DFT results

zinc-blende cadmium telluride in F4̄3m, no. 216, complex of an interstitial H atom and As substituting for Te, charge 0, atom: As with 1 H at 1.54 Å and 3 Cd at 2.62 Å, part of the defect by r²SCAN => Bader charge of As (ground state) -0.25 e
zinc-blende GaAs in F-43m, Be on Ga's site next to Ga on As's site, charge +1, atom: As with 1 Be at 2.22 Å and 3 Ga at 2.47 to 2.52 Å, 2.2 Å from the defect by r²SCAN (remark: the ground state's spin is unsure) => Bader charge of As (ground state) -1.03 e, change in the Bader charge of As (from the perfect crystal) -0.36 e